DFT results

r2SCAN meta-GGA predicts that Ga6V6Zr [Immm, No. 71] has an occupation n_4p per Ga atom of 2.3 and a centre of gravity of the occupied Ga 4p states with respect to the Fermi energy of -2.65 eV.

r2SCAN meta-GGA predicts that Zr2Ni2Al [P4/mbm] has a reflectance dip wavelength of 480 nm and a R_min at the reflectivity dip of 52 %.

r2SCAN meta-GGA predicts that PtTi [Pnma, No. 62] has a 3d-projected local density of states at the Fermi level per eV per titanium atom of 0.75 and a 5d-projected local density of states at the Fermi level per eV per platinum atom of 0.13.

r2SCAN meta-GGA gives BaNO11P3 [P2_1/c, No. 14] an absolute value of the nuclear quadrupole coupling constant of nitrogen of 0.637 MHz and a highest-frequency N NQR line of 0.533 MHz.

r2SCAN meta-GGA gives IrLa2Si [P2_1/m, No. 11] an ω_p of 2.62 eV, a r.m.s. Fermi speed of 2.95 ×10⁵ m/s, a ρλ of 22.6 ×10⁻¹⁶ Ω m², a lowest plasma frequency ω_p of 1.98 eV, a Drude plasma energy (maximum over directions) of 3.35 eV and a figure of merit ρλ along the optimal transport axis of 14.8 ×10⁻¹⁶ Ω m².

r2SCAN meta-GGA predicts that TaV2Ga2 [P4/mbm] has an ω_p of 2.97 eV, a r.m.s. Fermi speed of 3.62 ×10⁵ m/s, a ρλ of 20.7 ×10⁻¹⁶ Ω m², a lowest plasma frequency ω_p of 2.19 eV, a Drude plasma energy (maximum over directions) of 4.10 eV and a figure of merit ρλ along the optimal transport axis of 10.9 ×10⁻¹⁶ Ω m².

r2SCAN meta-GGA gives Ba2GePtRh [P4/nmm, No. 129] a reflectance dip wavelength of 550 nm and a R_min at the reflectivity dip of 33 %.

r2SCAN meta-GGA predicts that F6RbScSr [Imma, No. 74] has a nearest-neighbour Sc–F distance of 1.99 Å, a nearest-neighbour Sr–F distance of 2.36 Å and a nearest-neighbour Rb–F distance of 2.94 Å.

r2SCAN+rVV10 gives AuFrS3Si [C2/m, No. 12] a nearest-neighbour Si–S distance of 2.10 Å, a nearest-neighbour Au–S distance of 2.30 Å and a nearest-neighbour Fr–S distance of 3.68 Å.

r2SCAN shifted to the HSE06 gap predicts that FeAs4 [C2221] has a refractive index along the a axis at 589 nm of 5.24, an index of refraction along b at a wavelength of 589 nm of 5.45 and a real part of the refractive index for E ∥ c at 589 nm of 5.74.

r2SCAN meta-GGA predicts that BLa2Rh6 [Fm-3m, No. 225] has a bulk elastic modulus of 164 GPa.

r2SCAN shifted to the HSE06 gap gives HoY2N3 [P-3m1] a long-wavelength index of refraction of 2.92, an optical dielectric constant of 8.51, an index of refraction at 589 nm of 3.03, a long-wavelength refractive-index anisotropy of 0.000, a refractive-index anisotropy at 589 nm of 0.002 and an absorption threshold for vertical transitions at α = 1 μm⁻¹ of 1.49 eV.

r2SCAN+rVV10 gives Rb3Ce2ThS6 [C2/m] an occupation n_4p per Rb atom of 6.0, a centre of gravity of the occupied Rb 4p states with respect to the Fermi energy of -12.78 eV, an occupation n_5d per Ce atom of 1.8, an occupation n_4f per Ce atom of 1.2, a centre of gravity of the occupied Ce 4f states with respect to the Fermi energy of -0.97 eV and an occupation n_6d per Th atom of 2.3.

r2SCAN+rVV10 shifted to the HSE06 gap gives C6H20Cl4N4 [C2/m, No. 12] a long-wavelength index of refraction of 1.69, an optical dielectric constant of 2.86, an index of refraction at 589 nm of 1.71, a long-wavelength refractive-index anisotropy of 0.106, a refractive-index anisotropy at 589 nm of 0.118 and an Abbe value of 45.

r2SCAN meta-GGA predicts that GaIrPdSnSr [P4/nmm, No. 129] has a bare intraband plasma frequency ħω_p of 4.56 eV, a minimum unscreened plasma energy over polarizations of 3.23 eV, an energy of the lowest plasmon mode of 12.38 eV, a plasmonic FOM (−Re ε/Im ε) at 633 nm of 0.56, a percentage of solar radiation absorbed by an opaque slab of 36 % and a VLT (10 nm film) of 36 %.

r2SCAN+U predicts that Ni2ZrSnO6 [R3] has a net magnetization of 0.0 Bohr magnetons per atom.

r2SCAN meta-GGA predicts that Mg2MoNi9 [R3m, No. 160] has a net magnetization of 0.1 Bohr magnetons per atom.

r2SCAN+U gives F5Ni3O [P2_1, No. 4] a density of states effective mass for electrons of 19 m0, an effective density of states in the conduction band at 300 K of 2.1e+21 cm⁻³, a splitting between the lowest CB and the next like-spin CB of 2.59 eV, an effective hole mass of 2.4 m0, a hole DOS mass m_dh of 4.3 m0 and an effective density of states for holes at T = 300 K of 2.2e+20 cm⁻³.

r2SCAN meta-GGA gives Al8CoY2 [P4/mmm, No. 123] an optical dielectric constant (real part, 633 nm) of 6.1 and an ε″(633 nm) of 25.

r2SCAN meta-GGA predicts that AuCaIn [P6_3/mmc, No. 194] has an optical dielectric constant (real part, 633 nm) of -7.2 and an ε″(633 nm) of 23.

r2SCAN meta-GGA predicts that C54-Si2Ti has an ω_p of 5.32 eV, a r.m.s. Fermi speed of 6.53 ×10⁵ m/s, a ρλ of 12.1 ×10⁻¹⁶ Ω m², a lowest plasma frequency ω_p of 5.12 eV, a Drude plasma energy (maximum over directions) of 5.45 eV and a figure of merit ρλ along the optimal transport axis of 10.8 ×10⁻¹⁶ Ω m². In experiments on it, the plasma energy is 4.2 eV (optical).

r2SCAN meta-GGA gives Ni3Tl2S2 [R-3m] a μ_Ni of 0.13 Bohr magnetons.

r2SCAN meta-GGA gives CInRh3 [Pm-3m, No. 221] a mean net atomic charge of Rh from Bader analysis of -0.03 e, a mean net atomic charge of In from Bader analysis of 0.83 e and a mean net atomic charge of C from Bader analysis of -0.74 e.

r2SCAN meta-GGA gives AuGaLaMg [F-43m, No. 216] a cell volume per atom of 23 Å3/atom.

r2SCAN meta-GGA predicts that Cs4O5Rh [I4, No. 79] has a formation energy of -1.2 eV per atom.

r2SCAN meta-GGA predicts that Au2Ga2SeS3 [C2] has a m_e* of 0.24 m0.

r2SCAN meta-GGA predicts that TaZn7 [Fm-3m, No. 225] has a density of states at the Fermi level with spin-orbit coupling of 0.24 per eV per atom and a cohesive energy E_c including the spin-orbit interaction of 2.23 eV per atom.

r2SCAN meta-GGA predicts that InNbTa2 [P4/mmm, No. 123] has an optical dielectric constant (real part, 633 nm) of 4.6 and an ε″(633 nm) of 25.

r2SCAN meta-GGA predicts that CaCuSi2 [P2_1/m, No. 11] has a reflectivity for light of wavelength 450 nm of 48 %, a reflectivity for light of wavelength 550 nm of 46 %, a reflectivity for light of wavelength 633 nm of 45 % and a reflectivity for light of wavelength 650 nm of 45 %.

r2SCAN meta-GGA predicts that CuHfScSe4 [Imma, No. 74] has a cell volume per atom of 23 Å3/atom.

r2SCAN+rVV10 gives C15H15NO2 [P-1, No. 2] a C45 of 5.5 GPa, a C46 of 3.6 GPa and a C56 of 3.1 GPa.

r2SCAN shifted to the HSE06 gap predicts that DyK3O8V2 [P-3m1, No. 164] has an ordinary index n_o at 589 nm (E ⊥ c) of 1.84 and a real part of the refractive index for E ∥ c at 589 nm of 1.91.